Si DB backed by three C atoms near the 4H-SiC(11-20)/SiO2 interface, 0.8 Å from interface 1, 4H-SiC side | DFT-HSE06 (remark: one site in one model; this method failed its lab check) | vertical transition level for charge +1 to 0 above the VBM of 4H-SiC: 2.46 eV | E_rel (q: +1 → 0, after the vertical transition): 0.88 eV | vertical transition level for charge 0 to +1 above the VBM of 4H-SiC: 0.58 eV | E_rel (q: 0 → +1, after the vertical transition): 0.99 eV | ΔQ (+1/0): 2.0 amu^½ Å